First-principles data

We ran HSE06 on ordered Sn0.125Si0.875 (P-43m) (-0.5% biaxial strain in the (001) plane) and found that its calculated bandgap is 0.7 eV.